DFT results

According to LDA, β-RbSiH$_{3}$ has a bulk modulus of 17 GPa.

At the PBEsol level, InPOS3 (P1) shows a bulk modulus of 20 GPa.